DFT results

When gaseous MnCl(CO)2 (name: dicarbonylchloromanganese) is calculated with r²SCAN-D4//ωB97X-D3(BJ) (remark: not checked against measurements), the VIE is 7.82 eV, the IP_ad is 7.50 eV and the vertical electron affinity (VEA) is 1.58 eV.

When gaseous SnF2 (name: tin difluoride) is calculated with CCSD(T)//ωB97X-D3(BJ) (remark: not checked against measurements), the VIE is 11.42 eV, the IP_ad is 11.16 eV, the vertical electron affinity (VEA) is 0.93 eV, the AEA is 1.05 eV and the vertical detachment energy of the anion is 1.19 eV.